Computed values

HSE predicts that As on Si's site next to vanadium (V, which isn't a vacancy) on Si's site in 4H-SiC [P63mc] (4H polytype, charge 0, spin 1, on the hexagonal site of Si and the quasi-cubic site of Si, about Cs symmetry, nucleus: As with 4 C at 1.89 to 1.94 Å, part of the defect, 3.17 Å from the atom with the most spin) (remark: the isotropic part lacks core polarization; in a test radical the isotropic part was over 25% off the all-electron value) has a ⁷⁵As isotropic hyperfine coupling constant a_iso of 63.5 MHz and a ⁷⁵As anisotropic HFCC (A∥ − A_iso)/2 of 2.31 MHz.